DFT results

With HSE06 ΔSCF on r2SCAN+rVV10 geometries, we obtain for an F atom (bonded to 2 Hf of the surface) of reacted F2 (split into 2 × F (on Hf)) on F-terminated amorphous HfO$_2$ (6.7 F nm⁻²) (coverage 0.84 per nm²) (remark: its lab check passed, but had no case like this; one small patch, and a learned potential made the glass; the surface is metastable, as it has a lower form; other products may be lower) a core-level F 1s binding energy (from the vacuum level of the adsorbate-free surface, calibrated to one measured line) of 690.03 eV.